Calculated properties

Within r²SCAN+rVV10, CuTa2Se6 (No. 12) is found to have a DOS at the Fermi level of 0.45 per eV per atom.

Within DFT-r2SCAN, MoPd2Pt3 (No. 65) is found to have a DOS at the Fermi level of 0.77 per eV per atom.

Pd4Pt5Cu (No. 123) was studied in DFT-r2SCAN, where its DOS at the Fermi level equals 1.46 per eV per atom.

BaMgPt2Si2 (No. 164) was studied in DFT-r2SCAN, where its DOS at the Fermi level equals 0.41 per eV per atom.

Bi2MgRhO6 (No. 14) was studied in DFT-r2SCAN, where its DOS at the Fermi level equals 0.23 per eV per atom.

Zr2Cu2Ga (No. 71) was studied in DFT-r2SCAN, where its DOS at the Fermi level equals 0.75 per eV per atom.

Within DFT-r2SCAN, MgCu2 (No. 194) is found to have a DOS at the Fermi level of 0.34 per eV per atom.

Sr3Ir2O7 (No. 139) was studied in DFT-r2SCAN, where its DOS at the Fermi level equals 0.35 per eV per atom.

MnRh3Al2 (No. 123) was studied in DFT-r2SCAN, where its DOS at the Fermi level equals 0.24 per eV per atom.

Within DFT-r2SCAN, EuAu2GaAl (P4/nmm) is found to have a DOS at the Fermi level of 0.63 per eV per atom.

LaYSi (P4/nmm) was studied in DFT-r2SCAN, where its DOS at the Fermi level equals 0.53 per eV per atom.

Within DFT-r2SCAN, V11Ru (No. 71) is found to have a DOS at the Fermi level of 1.27 per eV per atom.